Task: estimate the PBEsol result for InGaAl2P3As (space group Cm).
Answer: calculated band gap 1.33 eV

Measurements on CdP2 (phase not stated) find a band gap of 2.02 eV.
Q: What does HSE06 give for orthorhombic CdP<sub>2</sub>?
A: The calculated band gap is 2.13 eV.

Q: What does r2SCAN+rVV10 give for orthorhombic RbAu<sub>2</sub>PS<sub>4</sub> (space group I222) (same cell size and shape as RbAu<sub>2</sub>PSe<sub>4</sub>)?
A: The calculated band gap is 1.74 eV.

Q: What does HSE06 give for hexagonal InCl (space group P6<sub>3</sub>/mmc)?
A: The calculated band gap is 3.22 eV.